[r²SCAN+rVV10] Al(110) slab, initially bare, with N surface coverage of 8.9 atoms per square nanometre, simulation cell with a 0.90 nm² cross-section parallel to the surface (remark: a rebuilt layer, which a real surface needn't reach): mean Bader charge before the modification (surface Al bonded to 1 N of the added atoms) = 0.06 e, mean length of the intact back bonds to Al before the modification (surface Al bonded to 1 N of the added atoms) = 2.822 Å, mean length of the intact back bonds to Al after the modification (surface Al bonded to 1 N of the added atoms) = 2.831 Å
[r²SCAN+rVV10] AlN(10-10), initially unterminated, after 2.2 N/nm² were exchanged for 3 Cl each, simulation cell with a 0.93 nm² cross-section parallel to the surface: mean Bader charge before the modification (surface Al bonded to 1 Cl of the added atoms) = 2.45 e, mean Bader charge after the modification (surface Al bonded to 1 Cl of the added atoms) = 2.49 e, mean length of the intact back bonds to N before the modification (surface Al bonded to 1 Cl of the added atoms) = 1.837 Å, mean length of the intact back bonds to N after the modification (surface Al bonded to 1 Cl of the added atoms) = 1.873 Å
[r²SCAN+rVV10] HfO2 (amorphous, initially bare) after HF adsorption to a surface coverage of 0.8 per square nanometer, simulation cell with a 1.20 nm² cross-section parallel to the surface (remark: one patch of a glass that a learned potential made): mean Bader charge before the modification (surface Hf bonded to 1 F of the added atoms) = 2.67 e, mean Bader charge after the modification (surface Hf bonded to 1 F of the added atoms) = 2.75 e, mean length of the intact back bonds to O before the modification (surface Hf bonded to 1 F of the added atoms) = 2.064 Å, mean length of the intact back bonds to O after the modification (surface Hf bonded to 1 F of the added atoms) = 2.147 Å
[r²SCAN+rVV10] Cl-terminated Si(111) (one Cl per top Si atom) with 6.9 Cl per nm² additionally adsorbed, simulation cell with a 1.15 nm² cross-section parallel to the surface (remark: a rebuilt layer, which a real surface needn't reach): mean Bader charge before the modification (surface Si bonded to 1 Cl of the added atoms) = 0.03 e, mean Bader charge after the modification (surface Si bonded to 1 Cl of the added atoms) = 0.54 e, mean length of the intact back bonds to Si before the modification (surface Si bonded to 1 Cl of the added atoms) = 2.352 Å, mean length of the intact back bonds to Si after the modification (surface Si bonded to 1 Cl of the added atoms) = 2.326 Å
[r²SCAN+rVV10] a rearranged form of amorphous SiO2 with F, after replacing 2.1 O per nm² by 2 F each, 1.45 nm² cell (remark: one patch of a glass that a learned potential made): mean Bader charge before the modification (surface Si bonded to 1 F of the added atoms) = 3.37 e, mean Bader charge after the modification (surface Si bonded to 1 F of the added atoms) = 3.38 e, mean length of the intact back bonds to O before the modification (surface Si bonded to 1 F of the added atoms) = 1.618 Å, mean length of the intact back bonds to O after the modification (surface Si bonded to 1 F of the added atoms) = 1.606 Å
[r²SCAN+rVV10] Cu(111) slab, initially bare, with S surface coverage of 9.1 atoms per square nanometre, simulation cell with a 0.66 nm² cross-section parallel to the surface (remark: a rebuilt layer, which a real surface needn't reach): mean Bader charge before the modification (lifted surface Cu bonded to 2 S of the added atoms) = -0.03 e, mean Bader charge after the modification (lifted surface Cu bonded to 2 S of the added atoms) = 0.41 e, mean length of the intact back bonds to Cu before the modification (lifted surface Cu bonded to 2 S of the added atoms) = 2.518 Å, mean length of the intact back bonds to Cu after the modification (lifted surface Cu bonded to 2 S of the added atoms) = 2.596 Å
[r²SCAN+rVV10] initially bare α-Al2O3(0001), after adsorbing 10.2 HF per nm², 1.37 nm² cell (remark: a rebuilt layer, which a real surface needn't reach): mean Bader charge before the modification (surface Al bonded to 1 F of the added atoms) = 2.59 e, mean Bader charge after the modification (surface Al bonded to 1 F of the added atoms) = 2.60 e, mean length of the intact back bonds to O before the modification (surface Al bonded to 1 F of the added atoms) = 1.882 Å, mean length of the intact back bonds to O after the modification (surface Al bonded to 1 F of the added atoms) = 1.886 Å
[r²SCAN+rVV10] initially clean monoclinic ZrO2(-111) with 3.0 HCl per nm² adsorbed, simulation cell with a 1.33 nm² cross-section parallel to the surface: mean Bader charge before the modification (surface Zr bonded to 1 Cl of the added atoms) = 2.65 e, mean Bader charge after the modification (surface Zr bonded to 1 Cl of the added atoms) = 2.66 e, mean length of the intact back bonds to O before the modification (surface Zr bonded to 1 Cl of the added atoms) = 2.133 Å, mean length of the intact back bonds to O after the modification (surface Zr bonded to 1 Cl of the added atoms) = 2.157 Å
[r²SCAN+rVV10] InGaZnO4 (amorphous, initially bare) after HF adsorption to a surface coverage of 7.7 per square nanometer, simulation cell with a 1.16 nm² cross-section parallel to the surface (remark: a rebuilt layer, which a real surface needn't reach; one patch of a glass that a learned potential made): mean Bader charge before the modification (lifted surface O bonded to 2 H of the added atoms) = -1.27 e, mean Bader charge after the modification (lifted surface O bonded to 2 H of the added atoms) = -1.24 e, mean length of the intact back bonds to Zn before the modification (lifted surface O bonded to 2 H of the added atoms) = 1.866 Å, mean length of the intact back bonds to Zn after the modification (lifted surface O bonded to 2 H of the added atoms) = 2.085 Å
[r²SCAN+rVV10] HCl-adsorbed bixbyite In2O3(111) (0.6 HCl/nm², initially bare), simulation cell with a 1.78 nm² cross-section parallel to the surface: mean Bader charge before the modification (surface In bonded to 1 Cl of the added atoms) = 1.90 e, mean Bader charge after the modification (surface In bonded to 1 Cl of the added atoms) = 1.93 e, mean length of the intact back bonds to O before the modification (surface In bonded to 1 Cl of the added atoms) = 2.152 Å, mean length of the intact back bonds to O after the modification (surface In bonded to 1 Cl of the added atoms) = 2.185 Å
[r²SCAN+rVV10] rearranged fluorinated wurtzite ZnO(10-10) with surface F, after 1.5 O/nm² are each replaced by 2 F, simulation cell with a 1.34 nm² cross-section parallel to the surface (remark: a rebuilt layer, which a real surface needn't reach): mean Bader charge before the modification (surface Zn bonded to 1 F of the added atoms) = 1.36 e, mean Bader charge after the modification (surface Zn bonded to 1 F of the added atoms) = 1.41 e, mean length of the intact back bonds to F, O before the modification (surface Zn bonded to 1 F of the added atoms) = 1.994 Å, mean length of the intact back bonds to F, O after the modification (surface Zn bonded to 1 F of the added atoms) = 2.015 Å